Computed values

formula & space group & method & formation energy from the elements [eV atom⁻¹] \\
\hline
Al1 Cu1 Sn1 Te4 & I$\bar{4}$ & r2SCAN & -0.32 \\